Simulation summary

We ran HSE06 hybrid DFT on zinc-blende CdTe (110) (film 11.4 angstroms in thickness) and found that its calculated band gap E_g is 2.2 eV. When bulk CdTe (sphalerite, F-43m) is measured, the band gap is 1.5 eV (at Γ). We ran r2SCAN meta-GGA on Sb₂BiBrI₂ (P2₁, #4) (remark: doubtful: it relaxed to a cell whose proportions differ from the given one's by over 8%) and found that its calculated band gap E_g is 0.2 eV. We ran DFT-LDA on InGaP₂ (R3̄m, #166) and found that its electronic DOS in a window of about ±0.2 eV centered on the Fermi energy is 0.557 states/eV per atom and its average v_F is 7.049 10⁵ m/s. We ran DFT (PBEsol) on Pd3PtGe2Si2 (Pm) and found that its formation enthalpy is -0.6 eV per atom. When Cu₃VSeS₃ (R3m, #160) is calculated with B3LYP, the calculated band gap E_g is 2.3 eV. When a neutral Si vacancy in Si2N2O (Cmc21) (30-atom cell) is calculated with HSE06@PBE, the calculated largest eigenvalue gap in the neighborhood of the Fermi level is 4.139 eV, the calculated ε(lowest unoccupied) − ε(highest occupied) is 1.484 eV, the total magnetic moment per cell is 4 Bohr magnetons and the maximum spin magnetic moment on a single atom is 0.387 Bohr magnetons. When MgHf₂O₅ (001) (Cmcm, #63) (film 10.4 angstroms in thickness) is calculated with rSCAN (remark: doubtful: it includes the strain energy of another functional's geometry), the E_surf is 1.9 J/m². We ran DFT (PBE) on a neutral O vacancy in ZnO (F-43m) (32-atom cell, Zn-rich) (remark: doubtful: it includes the strain energy of another functional's geometry) and found that its energy of formation is 0.4 eV. We ran DFT (PBE) on Ta₅NbHgSn (Pmm2, #25) and found that its average distance from Ta to its 14 nearest neighbors is 3.086 Å. When CdZn₄Se₅ (100) (I4̄m2, #119) (film 6.0 angstroms in thickness) is calculated with DFT-LDA, the mean NN distance is 2.402 Å, the slab thickness between the outermost nuclei is 4.508 Å and the minimum distance between any two atoms is 2.366 Å. We ran DFT-LDA on a 2D slab of TaMoS₄ (Pm, #6) (1L) and found that its electronic DOS in a window of about ±0.2 eV centered on the Fermi energy is 0.486 states/eV per atom. When Cd₂Zn₃Se₄Te (100) (Imm2, #44) (film 8.5 angstroms in thickness) is calculated with Stillinger-Weber (force field), the E_surf is 0.8 J/m². We ran WC on a sheet of SnPtSe2S2 (remark: doubtful: it includes the strain energy of another functional's geometry) and found that its formation enthalpy is -0.4 eV per atom. We ran DFT (PBEsol) on SrSi₂ (R3̄m, #166) and found that its electronic DOS in a window of about ±0.4 eV centered on the Fermi energy is 0.226 states/eV per atom. When TiNbGe₂ (100) (Cmmm, #65) (film 5.4 angstroms in thickness) is calculated with DFT (PBEsol), the mean NN distance is 2.620 Å, the slab thickness between the outermost nuclei is 3.824 Å and the minimum distance between any two atoms is 2.529 Å. We ran DFT-LDA on Sn2Ge6SeS7 (Cm) (remark: doubtful: it includes the strain energy of another functional's geometry) and found that its enthalpy of mixing ΔH_mix from the Pm end members SnGe₃Se₄ and SnGe₃S₄ is 2.568 meV per atom. When KLaO₂ (R3̄m, #166) is calculated with DFT-LDA, the calculated largest eigenvalue gap in the neighborhood of the Fermi level is 3.672 eV and the calculated ε(lowest unoccupied) − ε(highest occupied) is 3.672 eV. When AlInO₃ (101̄0) (P6₃/mmc, #194) (film 8.5 angstroms in thickness) is calculated with rev-vdW-DF2, the conduction band minimum below the vacuum level is 4.5 eV. We ran PET-OMAD-S+D3(BJ) (machine-learned potential) on In3Ga5Te2Se2S4 (P3m1) and found that its C44 is 15.12 GPa and its frequency of the highest optical mode at Γ in the computed cell is 311.7 cm^-1. When Mg₂Si₂AsP₃ (C2, #5) is calculated with DFT (PBEsol) (remark: doubtful), the mean electronic dielectric constant ε_∞ is 9.238 and the polarization-averaged long-wavelength refractive index is 3.039. We ran DFT (PBE) on Sn2SeTe (R-3m) and found that its length of lattice vector a is 4.410 Å, its cell parameter along the c axis is 21.55 Å, its density is 6.093 g/cm^3, its mean NN distance is 3.083 Å and its minimum distance between any two atoms is 3.049 Å. When InScS₃ (101̄0) (P6₃/mmc, #194) (film 14.4 angstroms in thickness) is calculated with PET-OMat-S (machine-learned potential), the E_surf is 0.4 J/m². When ScAlO₃ (001) (C2/m, #12) (film 12.8 angstroms in thickness) is calculated with RPBE, the ionization potential (IP) is 5.8 eV. When a 2D slab of CdBrI (P3m1, #156) (4L) is calculated with PBE+D3 (remark: doubtful), the conduction band minimum below the vacuum level is 4.9 eV.